GW (G0W0@r2SCAN) run on In12Ga11Si2P23 (P3m1, trigonal), start: r²SCAN finished: calculated band gap Eg = 0.6 eV
r2SCAN+rVV10 run on RbBa2AgHg2Se2S2F2 (Cm, monoclinic) finished: formation energy = -1.8 eV/atom